Computed values

CdCl2 (space group R-3m), two-dimensional structure, N = 5 layers by r2SCAN+D3(BJ) -> VBM depth below vacuum 8.3 eV